DFT results

Na2CdBrCl3 in Amm2 by GGA-PBEsol => mean distance from Cl to its 4 nearest neighbours 2.743 Å